Simulation summary

| formula | case | method | remark | result |
|---|---|---|---|---|
| amorphous Ga-Zn-O with Ga:Zn = 1:5 | O atom (bonded to 4 Zn; 3.18 Å from the defect) at an O vacancy holding two H (charge +2; as one H on metal and a hydroxyl; the missing O was bonded to 2 Ga and 1 Zn; nearest metals Ga at 1.7 Å, Zn at 2.0 Å, Ga at 2.9 Å, Zn at 3.0 Å and Ga at 3.3 Å) | HSE06 on r2SCAN geometries | such values missed their lab check; a learned potential made the glass | quadrupole coupling C_Q of ¹⁷O 2.36 MHz |
| reaction SiH3CH3* → CH3* + SiH3* on Si-terminated CoSi2(111) precovered with 5.4 CH3 per nm² | 1.12 nm² cell | RPBE//rev-vdW-DF2 | the surface itself rearranges | energy of the transition state relative to the gas-phase reactant 2.44 eV |
| gaseous MgPhCl | name: chloro(phenyl)magnesium | binary-encounter-Bethe (BEB) theory on G0W0 levels//ωB97X-D3(BJ) | this method missed its lab check | peak total electron-impact ionization cross section 20.6 Å² |
| GaMe3 adsorbed on AlN(0001), with three F for every four top Al atoms | coverage 1.00 per nm², intact | r2SCAN+rVV10 | the slab has an unscreened polarization field; at best metastable, as a reacted form is lower in r2SCAN+rVV10; a bond of the surface opens | shortest bond from adsorbate C to surface Al 2.08 Å; shortest bond from adsorbate Ga to surface F 1.97 Å; largest change in Ga-C bond length on adsorption 0.136 Å; largest change in C-H bond length on adsorption 0.019 Å |